Simulation summary

amorphous SiO2 with 4.1 OH per nm², MoO2Cl2 adsorbed on a full inhibitor layer of octylphosphonic acid (bound by OctPO3H2 + OH* → PC8H18O3* + H2O; 4.1 per nm²), less one molecule per cell,, 1.45 nm² cell by HSE06-D3(BJ)//r²SCAN+rVV10 (remark: not checked against measurements; one patch of a glass that a learned potential made; the reference layer relaxed to a lower form; the slab has a lower form) -> energy of molecular adsorption, with negative values meaning bound -0.47 eV
amorphous MoO3 with 4.1 OH per nm² (a model of molybdenum's native oxide), reaction O-H* + Hf(MeCp)2Me2 → O-Hf(MeCp)Me2* + MeCpH (Hf(MeCp)2Me2 = dimethylbis(methylcyclopentadienyl)hafnium), 1.46 nm² cell by rev-vdW-DF2//r²SCAN+rVV10 (remark: not checked against measurements; one patch of a glass that a learned potential made) -> reaction energy to the fully separated products, referenced to the separated reactants -0.75 eV
bare W(110) surface, reaction [C6H6N]* + HfCpCl3 → Cl* + [C6H6N]Hf(C5H5)Cl2* (HfCpCl3 = trichloro(cyclopentadienyl)hafnium) at a full inhibitor layer of aniline (bound by aniline → C6H6N* + ½ H2; 2.7 per nm²), 1.48 nm² cell by r²SCAN+rVV10 (remark: not checked against measurements; an unconfirmed saddle) -> apparent activation energy relative to the separated reactants -0.58 eV, activation barrier from the adsorbed state 0.19 eV
bare TaN(100) (cubic, distorted), full inhibitor layer of pyridine (bound by pyridine → C5H4N* + ½ H2), 1.54 nm² cell, 5.2 molecules per nm² by r²SCAN+rVV10 (remark: its electronic state is in doubt; r2SCAN+rVV10's magnetism here may be an artefact) -> diameter of the largest gap after removing the most weakly bound molecule 2.0 angstrom, A_vdW/A_surface, with A_vdW the area covered by the molecules' van der Waals spheres 0.97, maximum gap diameter, d_max 0.8 angstrom, average adsorbate height above the surface (to the top atom of each molecule) 4.9 angstrom
bare Ru(0001), reaction C7H18NSi* + H2 → SiMe3(NEt2) + H* at a full inhibitor layer of (diethylamino)trimethylsilane (bound by SiMe3(NEt2) → SiC7H18N* + ½ H2; 1.9 per nm²), 1.57 nm² cell, gas at 10 Pa by transition-state theory on optB88-vdW//r²SCAN+rVV10 (remark: r2SCAN+rVV10 missed its lab check on layers' densities and losses; includes a rearrangement of the surface; other bonds change too; the adsorbed molecule has a nearly broken bond; the loss may only thin the layer; the saddle covers only part of the step) -> log10 of the net rate per site in s⁻¹ at 150 °C, ignoring competing reactions 1.9, log10 of the net rate per site in s⁻¹ at 250 °C, ignoring competing reactions 2.2, log10 of the net rate per site in s⁻¹ at 350 °C, ignoring competing reactions 2.4, log10 of the net rate per site in s⁻¹ at 450 °C, ignoring competing reactions 2.5
wurtzite ZnO(0001) surface hydroxylated with 5.6 OH/nm² at bridging sites, MoCl5 adsorbed on a full inhibitor layer of (dimethylamino)trimethylsilane (bound by SiMe3(NMe2) + H* → SiC3H9* + C2H7N; 2.8 per nm²), 1.44 nm² cell by HSE06-D3(BJ)//r²SCAN+rVV10 (remark: not checked against measurements; its electronic state is in doubt; the polar slab has an unscreened field) -> energy of molecular adsorption, with negative values meaning bound -0.37 eV
Ge(100) (2×1) reconstructed surface with every dimer atom capped by one H, reaction Ge-H* + MoF6 → Ge-MoF5* + HF, 1.28 nm² cell, gas at 10 Pa by transition-state theory on optB88-vdW//r²SCAN+rVV10 (remark: r2SCAN+rVV10 missed its lab check on sticking probabilities; an electron probably moves on adsorption; the path was followed in a higher electronic state; with estimated vibrations) -> log k (base 10, k in s⁻¹) for the surface reaction from the adsorbed state at 250 °C -3.9
bare Rh(111) surface, HfCl4 adsorbed on a full inhibitor layer of (dimethylamino)trimethylsilane (bound by SiMe3(NMe2) → SiC5H14N* + ½ H2; 2.0 per nm²), less one molecule per cell,, 0.99 nm² cell by optB88-vdW//r²SCAN+rVV10 (remark: not checked against measurements; its electronic state is in doubt; r2SCAN+rVV10's magnetism here may be an artefact) -> energy of molecular adsorption, with negative values meaning bound -2.03 eV
Si0.5Ge0.5(100)-(2×1), with one H on each dimer atom, reaction Si-H* + MoF6 → Si-MoF5* + HF, 1.22 nm² cell by optB88-vdW//r²SCAN+rVV10 (remark: r2SCAN+rVV10 missed its lab check on barriers; a higher saddle may lie on the way; a structure isn't fully relaxed; one random arrangement of the alloy) -> apparent activation energy relative to the separated reactants 0.55 eV
OH-terminated amorphous HfO2 (6.7 OH nm⁻²), tetrakis(dimethylamido)hafnium adsorbed on a full inhibitor layer of dichlorodimethylsilane (bound by SiMe2Cl2 + H* → SiC2H6Cl* + HCl; 3.3 per nm²), 1.19 nm² cell, gas at 10 Pa by transition-state theory on HSE06-D3(BJ)//r²SCAN+rVV10 (remark: not checked against measurements; one patch of a glass that a learned potential made; with estimated vibrations) -> base-10 logarithm of the equilibrium fractional coverage of the intact adsorbate at 250 °C, without reactions -8.5
OH-terminated amorphous Al2O3 (7.2 OH nm⁻²), reaction O-[C3H9Si]* + ZnEt2 → O-ZnEt* + [C3H9Si]Et (ZnEt2 = diethylzinc) at a full inhibitor layer of (dimethylamino)trimethylsilane (bound by SiMe3(NMe2) + H* → SiC3H9* + C2H7N; 2.7 per nm²), less one molecule per cell,, 1.11 nm² cell, gas at 10 Pa by transition-state theory on HSE06-D3(BJ)//r²SCAN+rVV10 (remark: not checked against measurements; one patch of a glass that a learned potential made; the slab has a lower form; with estimated vibrations) -> log k (base 10, k in s⁻¹) for the surface reaction from the adsorbed state at 250 °C -10.8
bare Co(0001) surface, reaction [C4H10O3P]* + HfCl4 → Cl* + [C4H10O3P]HfCl3* at a full inhibitor layer of butylphosphonic acid (bound by BuPO3H2 → PC4H10O3* + ½ H2; 5.4 per nm²), 1.47 nm² cell, gas at 10 Pa by transition-state theory on r²SCAN+rVV10 (remark: not checked against measurements; a higher saddle may lie on the way; from a constrained structure, not a true saddle; the top is only an upper limit; the top may be a constrained point on the way into the layer; with estimated vibrations) -> log10 of the prefactor of the reaction from the adsorbed state in s⁻¹ at 250 °C 12.1
pristine TiN(100), reaction Ru(tmm)(CO)3 → Ru(tmm)(CO)2* + CO* (Ru(tmm)(CO)3 = tricarbonyl(trimethylenemethane)ruthenium) at a full inhibitor layer of diethyl sulfide (bound by Et2S → C2H5S* + C2H5*; 2.2 per nm²), 1.78 nm² cell, gas at 10 Pa by transition-state theory on optB88-vdW//r²SCAN+rVV10 (remark: not checked against measurements; a higher saddle may lie on the way; an unconfirmed saddle; other bonds change too; with estimated vibrations) -> log k (base 10, k in s⁻¹) for the surface reaction from the adsorbed state at 250 °C -6.4
bare TiC(100), reaction Mo(CO)6 → Mo(CO)5* + CO*, 1.21 nm² cell, gas at 10 Pa by transition-state theory on optB88-vdW//r²SCAN+rVV10 (remark: r2SCAN+rVV10 missed its lab check on sticking probabilities; the saddle may be that of another motion) -> Ea(from adsorbed state, 250 °C) in the Arrhenius rate law 0.67 eV, log k (base 10, k in s⁻¹) for the surface reaction from the adsorbed state at 250 °C 7.6, log kb (base 10, backward reaction, s⁻¹) at 250 °C 7.4, log10(r_fwd / s⁻¹) per site at 250 °C, reverse reaction neglected 2.4
bare Ir(111) surface, reaction MoO2Cl2 → MoO2Cl* + Cl* at a full inhibitor layer of aniline (bound by aniline → aniline*; 1.3 per nm²), 1.59 nm² cell by rev-vdW-DF2//r²SCAN+rVV10 (remark: not checked against measurements) -> apparent activation energy relative to the separated reactants -2.29 eV, inhibitor-induced shift in transition-state energy (inhibited minus uninhibited surface, each at its best site) -0.47 eV, reaction energy with the products still adsorbed, referenced to the separated reactants -2.50 eV
Si(100) (2×1) reconstructed surface with every dimer atom capped by one H, reaction Si-H* + SnCl4 → Si-SnCl3* + HCl, 1.18 nm² cell by ωB97M-V//r²SCAN+rVV10 (remark: not checked against measurements) -> reaction energy with the products still adsorbed, referenced to the separated reactants -0.65 eV, ΔE_des (gaseous product) 0.27 eV